First-principles data

double perovskite Sr2AlTaO6 [Fm-3m]
functional: r²SCAN
shear modulus: 119 GPa
Young's modulus: 295 GPa